DFT results

According to DFT-r2SCAN, intermetallic Y3Ru2Zn in P4/mmm has a calculated band gap of 0.00 eV.

According to DFT-r2SCAN, La3PdAg2 in Cmmm has a calculated band gap of 0.00 eV.